{"formula": "ordered PbS0.5Se0.5", "sg": "P4/mmm, #123", "xc": "PET-OMAD-S (machine-learned potential)", "formation energy [eV per atom]": -0.53}
{"formula": "AlSi2TaO8", "sg": "I-4m2", "xc": "PBE", "remark": "doubtful: it includes the strain energy of another functional's geometry", "formation energy [eV per atom]": -2.62}